| Formula | System | Theory | Remark | no. of broken back bonds (whole cell) |
|---|---|---|---|---|
| restructured clean m-ZrO$_{2}$(001) after adsorption of 5.6 HBr molecules per nm² | 1.07 nm² cell | r2SCAN+rVV10 | a rebuilt layer, which a real surface needn't reach | 2 |